compound & space group & case & theory & remark & result \\
\hline
niobium rhodium arsenide (Nb$_4$Rh$_5$As$_5$) & No. 82 & $\mathrm{Sb_{As}}$ (8-fold site), 1 in every 15 substituted & optB88-vdW & doubtful: it includes the strain energy of another functional's geometry & energy of substitution 0.1 eV \\
scandium thallium bismuth selenide (ScTl$_2$BiSe$_4$) & No. 10 & neutral $\mathrm{Tl_{Bi}}$, 32-atom supercell, referenced to the pure elements & LAK & doubtful: it includes the strain energy of another functional's geometry & defect formation energy 0.8 eV \\